First-principles data

Task: estimate the DFT-PBEsol result for CrFeCo4Ge2 (R-3m) (+1% biaxial strain in the (0001) plane).
Answer: maximum local spin moment 2.841 μ_B, E<sub>strain</sub> 2.929 meV per atom and average in-plane stress (σ<sub>xx</sub> + σ<sub>yy</sub>)/2 (tensile > 0) 4.368 GPa

Task: estimate the DFT-PBE result for CdMnSe<sub>2</sub> (P3m1, trigonal).
Answer: maximum local spin moment 4.338 μ_B

Task: estimate the DFT-PBE result for Ti<sub>3</sub>VO<sub>8</sub> (P-4m2, tetragonal) (under uniaxial strain of +0.8% in the [001] direction).
Answer: maximum local spin moment 0.961 μ_B, E<sub>strain</sub> 0.193 meV per atom and axial stress under uniaxial loading (tensile positive) 0.765 GPa

Task: estimate the DFT (LDA) result for a 2D slab of CrOBr (chromium oxide bromide).
Answer: maximum local spin moment 2.586 μ_B